DFT results

- RuSi in Pm-3m, Ga migration by the vacancy mechanism, on Ru's site, paired with a vacancy of Ru: r2SCAN meta-GGA Bader charge of Ga in the lowest-energy configuration 0.35 e, μ(Ga) in the lowest-energy state 0 μ_B, relaxation volume in the lowest-energy state -1.1 Å^3, shortest Ga-Si distance in the lowest-energy state 2.54 Å, shortest Ga-Ru distance in the lowest-energy state 2.75 Å
- 4H-SiC in No. 186, pair made of Sc incorporated on the Si sublattice and P incorporated on the C sublattice, 4H polytype, charge +1, spin 1/2, on the quasi-cubic site of C and the quasi-cubic site of Si, about Cs symmetry, nucleus: Si with 4 C at 1.86 to 1.88 Å, 1.86 Å from the atom with the most spin, mean of 2 alike: PBEsol on HSE06 geometries (remark: the isotropic part lacks core polarization) ²⁹Si isotropic hf coupling (Axx + Ayy + Azz)/3 15.7 MHz, ²⁹Si anisotropic hyperfine parameter b (with A∥ = a + 2b) 0.42 MHz
- reaction Ir(MeCp)(chd)* → Ir(chd)* + (MeCp)* on Ir(100), chd: 1,3-cyclohexadiene: optB88-vdW//rev-vdW-DF2 (remark: this method puts whole depositions too far uphill; an adsorbate's ring lies on the surface, and has nearly left its metal) reaction energy at infinite separation of the adsorbed species -1.16 eV
- monoclinic HfO₂, pair made of Zr incorporated on the Hf sublattice and Sn incorporated on the Hf sublattice, charge -1, spin 1/2, about C1 symmetry, nucleus: Zr with 7 O at 2.02 to 2.27 Å, part of the defect, 3.87 Å from the atom with the most spin: DD-PBE0 on HSE06 geometries (remark: this charge is never the stable one; the isotropic part is numerically unsure by about 3 MHz; the isotropic part lacks core polarization) ⁹¹Zr isotropic hyperfine coupling constant -1.43 MHz